HSE06 hybrid DFT gives RuHfSc₄(1 1 0) surface in No. 123 (t_film = 9.0 Å) a density of states within about 0.2 eV of the Fermi level of 0.794 states/eV per atom.
r2SCAN+rVV10+SOC predicts that ZnRhHf₂(1 1 0) surface in No. 123 (t_film = 11.6 Å) has a density of states within about 0.2 eV of the Fermi level of 0.766 states/eV per atom.
r2SCAN+rVV10 gives AuAsTe in No. 12 a density of states within about 0.2 eV of the Fermi level of 0.282 states/eV per atom.
r2SCAN meta-GGA predicts that Ir₂LaGe₂(1 0 0) surface in No. 129 (t_film = 4.3 Å) has a density of states within about 0.2 eV of the Fermi level of 0.421 states/eV per atom.
HSE06 hybrid DFT predicts that Ti2Pt2In in P4/mbm has a density of states within about 0.2 eV of the Fermi level of 0.364 states/eV per atom.
optB86b-vdW gives a (110) film of MnMoV₂ (thickness of about 8 Å, with substitution of the outermost Mn by Co) (remark: doubtful) a density of states within about 0.2 eV of the Fermi level of 1.001 states/eV per atom.
r2SCAN meta-GGA gives CuPt₃Mn(0 1 0) surface in No. 63 (t_film = 9.2 Å) (remark: not the ground state) a density of states within about 0.2 eV of the Fermi level of 0.876 states/eV per atom, a spin polarisation near the Fermi level of 23.77 % and a largest spin moment on one atom of 4.004 μB.
GGA-PBEsol predicts that Ag₂RhMg₃(101̄0) surface in No. 164 (t_film = 7.8 Å) (remark: doubtful) has a density of states within about 0.2 eV of the Fermi level of 0.382 states/eV per atom.
r2SCAN+rVV10 gives AlAgLa₄(1 1 0) surface in No. 123 (t_film = 8.2 Å) a density of states within about 0.2 eV of the Fermi level of 1.250 states/eV per atom.
vdW-DF-cx predicts that NiCoRu(0 1 0) surface in No. 25 (t_film = 12.5 Å) has a density of states within about 0.2 eV of the Fermi level of 1.436 states/eV per atom, a spin polarisation near the Fermi level of -27.77 % and a largest spin moment on one atom of 1.594 μB.
PBEsol+SOC predicts that B1 neptunium monosulfide(0 0 1) surface (t_film = 13.5 Å) has a density of states within about 0.2 eV of the Fermi level of 3.049 states/eV per atom, a largest spin moment on one atom of 3.347 μB and a largest orbital moment on one atom, in size of 2.840 μB.
HSE12s gives FeRh2In in Fm-3m a density of states within about 0.2 eV of the Fermi level of 0.187 states/eV per atom, a spin polarisation near the Fermi level of 90.45 % and a largest spin moment on one atom of 3.872 μB.